DFT results

crystal; space group; system; method; remark; surface energy γ [J/m2]
As1 Cd1 In1 Mg1 Se2; No. 186; (11-20) facet; r2SCAN; -; 0.5
Hf2 Nb9 Tc1; No. 123; (110) facet; r2SCAN; -; 2.2
Al4 La2 O15 Sr6; No. 5; (001) facet; r2SCAN; perhaps lowered by a distortion; 1.1
Sb2 Zn1; No. 15; (11-2) facet; r2SCAN; -; 0.5
(SF3)(BF4) (trifluorosulfonium tetrafluoroborate); No. 23; (100) facet; r2SCAN+rVV10; -; 0.1
Ge1 S2 Sr3; No. 12; (20-3) facet; r2SCAN+rVV10; may be polar; 0.8
dolomite calcium magnesium dicarbonate; No. 148; (01-12) facet; r2SCAN; -; 0.7
CaRe2O8 (calcium perrhenate); No. 198; (221) facet; r2SCAN; -; 0.3